Computed values

formula; symmetry; theory; remark; net magnetization [μ_B/atom]
antimony selenobromide (SbSeBr); Pnma, #62; HSE06+D3; -; 0.0
sodium aurate (NaAuO2); Pmna, #53; HSE06; -; 0.0
Sc3B2; P-6m2, #187; r2SCAN; the magnetic order is undecided; 0.2
NaGeAs; R3m, #160; r²SCAN+rVV10; -; 0.0
CsNaCdO2; I-4m2, #119; r2SCAN; -; 0.0
ScZr3Cd4; Im-3m, #229; r2SCAN; -; 0.1
Ba2AsCl; P3m1; r²SCAN+rVV10; -; 0.0
cubic MoC; Fm-3m; r2SCAN; -; 0.0
cubic SrWO3; -; PBEsol; -; 0.0
NaZr2Pt3Sb3; Imm2; r²SCAN+rVV10; -; 0.0
CdTiGeO5; Cc, #9; r2SCAN; -; 0.0
NaGeI3; P1, #1; r²SCAN+rVV10; -; 0.0
HoMgSn; I4/mmm; r2SCAN; 4f moments left out; 0.0
Lu5YCu4; P4/m; r2SCAN; -; 0.0
LuBi2ReO8; P1, #1; r2SCAN; -; 0.0
AcBO3; R3m, #160; r²SCAN+rVV10; -; 0.0